Computed values

We ran HISS on an O vacancy with added NH near the interface of amorphous HfO2 on amorphous In2O3 (2.0 Å into the amorphous HfO2 from interface 1) (remark: one site in one model; the passivant doesn't stay bonded at the defect; the defect moves or rebonds away from this site; a nearby site is lower; a lower state of another sort isn't counted; includes a wider rearrangement of the stack; the same calculation in HSE06 missed its lab check) and found that its defect level (+6/+4) above E<sub>V</sub> of a-In<sub>2</sub>O<sub>3</sub> is 1.69 eV.